Calculated properties

According to PBE, trigonal Al2PtFe3 in #164 has a mean atomic volume of 13 Å³ per atom.
According to r²SCAN, monoclinic AuLi5N2 in #12 has a formation enthalpy of -0.4 eV per atom.
At the PBEsol level, rhombohedral Ti3Mg2C2O3 in #166 shows a formation enthalpy of -2.0 eV per atom.
At the rev-vdW-DF2 level, Li12Cu5Cl9 in Amm2 shows a magnetic moment of 0.0 μB/atom.
According to r2SCAN+rVV10, 6H-SiC has a formation enthalpy of -0.3 eV per atom. Measurements on it find a formation enthalpy of -65.2 kJ/mol (6H, 298 K).
At the r2SCAN+rVV10 level, cubic La4PSe3 in #221 shows a mean atomic volume of 28 Å³ per atom.
According to r2SCAN, for the best-conducting or the mean polarisation, CaCuGa3 in I4mm (remark: above a zero of ε1 at 1.58 eV that is too damped to count) has an energy ħω_pl of the lowest plasma resonance (highest-conductivity or mean polarisation) of 13.33 eV.
At the PBEsol, at 300 K with vibrations level, trigonal LaLi2Se2I in #164 shows a finite-temperature volume V at room temperature (DFT-PBEsol, vibrations included) of 26.08 Å³ per atom.